formula  symmetry  case  theory  result
Nb2HSe4  Pmma  (100) surface  r²SCAN  work function 5.60 eV
hexagonal RaSrO2  P63/mmc, #194  -  r²SCAN  formation energy -2.72 eV/atom
hexagonal CsNb3Bi2Sb3(0001) surface  P63/mmc, #194  -  r2SCAN+rVV10  work function 2.35 eV
trigonal Tb2CH2  P-3m1, #164  -  r²SCAN  volume 14.2 Å³/atom
monoclinic CsSiHS  P21/m, #11  -  r2SCAN+rVV10  volume 25.4 Å³/atom
YAH (YAlO3)  -  -  r2SCAN+rVV10  magnetic moment 0.00 μB/atom
hexagonal CsRb2BN2  P63/mmc, #194  -  r2SCAN+rVV10  density 3.81 g/cm³; energy above competing phases 10 meV/atom; cohesive energy 3.61 eV/atom
monoclinic Be2(BO3)(OH)  P21, #4  -  HSE  computed band gap 7.97 eV